DFT (PBE) predicts that InAlO3 [No. 12] (at 6 GPa) has a longest distance from Al to its first shell of neighbours of 1.800 Å and a change in volume of -3.877 %.
DFT (PBEsol) predicts that ordered Ca0.5Sr0.5SnO3 [No. 123] (at 3 GPa) has a calculated band gap of 1.78 eV.